DFT results

cubic IrSbTe (P2_13)
functional: HSE06
calculated minimum direct energy gap: 1.668 eV

Mg2BeHgZn2Te6 (C2)
functional: r²SCAN
reciprocal of the direction-averaged inverse hole effective mass: 0.323 m0
max. Γ phonon freq. (computed cell): 419.5 cm-1
formation energy referenced to the Imm2 phases of MgHgZnTe3 and MgBeZnTe3: -7.014 meV/atom